Simulation summary

| formula | system | theory | remark | net Bader charge of the kicked silicon atom prior to recoil [e] | mean Bader charge on the bonded Si neighbors before the kick [e] |
|---|---|---|---|---|---|
| H-terminated Si(111) (one H per surface Si) after addition of 0.9 HF per nm² | recoil ejection of SiF from the surface, 1.15 nm² cell, 0 K, initial velocity along the outward normal given to the whole SiF unit, which is anchored by 3 Si-Si bonds and whose Si sits 1.63 Å below the top atom | r2SCAN | Bader's method divides the host's own bonds unreliably | 0.75 | 0.70 |